Crystal & System & Functional & Remark & Gallium-71 quadrupolar coupling C_Q [MHz] \\
\hline
a-InGaZnO$_{4}$ & Ga atom (bonded to 4 O at 1.85 to 1.89 Å), defect-free, quenched sample 7 & r2SCAN with semicore states & such values missed their lab check; a learned potential made the glass; the sign means little, as η is near 1 & -10.8 \\